Pt₂AlSi (space group P2₁/m) was studied in DFT-LDA (remark: doubtful: it includes the strain energy of another functional's geometry), where its E_form equals -0.8 eV per atom.
VFe₃ (space group Pm3̄m) was studied in r2SCAN meta-GGA (remark: doubtful), where its E_form equals 0.0 eV per atom.